Simulation summary

Ca2AuO2Cl [R-3m]; r2SCAN+rVV10; density ρ 5.13 g/cm3; signed distance to the hull of all other phases (positive above) 28 meV per atom; cohesive energy E_c 4.93 eV/atom
NaAs [P21/c]; DD-r2SCANH with spin-orbit coupling; calculated bandgap 1.45 eV
(SOCl2)(PO2Cl3) [P1]; r2SCAN+rVV10; volume per atom 22.3 Å³/atom
RbEu2O(BO3) [C2/c]; PBE; net spin moment 1.75 μB/atom
NaMnPO4·3H2O [P3]; r2SCAN; net spin moment 0.00 μB/atom
HfNb2Al [P42/mmc]; r2SCAN; calculated bandgap 0.00 eV
Sc2TaGa2 [I4_1/amd]; PBE; heat of formation -0.47 eV/atom
KZnCrO3 [R3m], start: HSE06; spin-polarised G0W0 from HSE06 (with PBE+U's spin-orbit coupling added); SOC-corrected G₀W₀ bandgap (HSE06 starting point) 4.81 eV; energy separation between spin-up and spin-down conduction band minima from one-shot GW on HSE06 with spin-orbit interaction 0.10 eV; offset of the lowest unoccupied d level above the conduction band edge from HSE06-based G₀W₀ including spin-orbit coupling 0.50 eV
Cs2CoMnF6 [I4/mmm]; r2SCAN+rVV10; maximum local moment m_max 4.19 μB; saturation magnetic polarisation J_s 0.15 T; min(E_non-FM) − E_FM -60 meV per magnetic atom; vs observed: Cs2CoMnF6 (12R, R-3m): saturation moment per atom 0.199 μB
LaFe4Al8 [I4/mmm]; r2SCAN; density ρ 4.83 g/cm3; signed distance to the hull of all other phases (positive above) -19 meV per atom; cohesive energy E_c 4.28 eV/atom; density of states at the Fermi level 0.49 per eV per atom
ordered Ba0.5Sr0.5InSn [P6_3/mmc]; r2SCAN; K_0 35 GPa
LiCu2O2 [Cmmm]; r2SCAN; volume per atom 9.7 Å³/atom
Ti4TaP5 [R-3m]; r2SCAN; density ρ 5.58 g/cm3; signed distance to the hull of all other phases (positive above) 64 meV per atom; cohesive energy E_c 5.56 eV/atom; density of states at the Fermi level 0.72 per eV per atom
NiTa2Se4 [P-3m1]; r2SCAN+rVV10; volume per atom 18.9 Å³/atom
VFe2Ru [P4mm]; r2SCAN; density ρ 8.67 g/cm3; signed distance to the hull of all other phases (positive above) 4 meV per atom; cohesive energy E_c 5.24 eV/atom; density of states at the Fermi level 0.60 per eV per atom
K2SnTe5 [I4/mcm]; HSE06; calculated direct band gap 1.14 eV